DFT results

HSE06 hybrid DFT gives MgLi2SiSeS3 [Cm] a ΔE_mix vs. I4̄2m MgLi₂SiS₄ and I4̄2m MgLi₂SiSe₄ of 3.609 meV atom⁻¹.